DFT-PBEsol run on RbSrCl2Br in P4/mbm, no. 127, (100) face, 11.4 Å thin film finished: electron affinity (EA) = 2.3 eV
DFT-r2SCAN run on MgLa2PtO6 in P21/c, (010) surface, 11.3 Å film finished: electron affinity (EA) = 4.5 eV
DFT-r2SCAN run on Na2ZnPH in P21/m, no. 11, (010) face, 9.9 Å thin film finished: electron affinity (EA) = 2.1 eV
DFT (LDA) run on GeO2 in C2/m, no. 12, (110) face, 11.3 Å thin film finished: electron affinity (EA) = 5.7 eV
r2SCAN+rVV10 run on CaGe2As2 in R-3m, no. 166, free-standing 2D crystal, 2-layer slab finished: electron affinity (EA) = 3.7 eV
DFT-PBEsol run on CsBrF6 in R-3m, no. 166, (11-20) face, 11.5 Å thin film finished: electron affinity (EA) = 4.4 eV
DFT-HSE06 run on Ge8S3Se3Te2 in Cm, no. 8, free-standing 2D crystal, 1 monolayer (remark: doubtful) finished: electron affinity (EA) = 3.3 eV
DFT-PBEsol run on In4S2Se3Te, sheet (remark: doubtful) finished: electron affinity (EA) = 5.5 eV